rhombohedral PbLi6Sc [No. 166] by PET-OMat-S (machine-learned potential) (remark: without LO-TO splitting) => highest zone-center phonon 344 cm⁻¹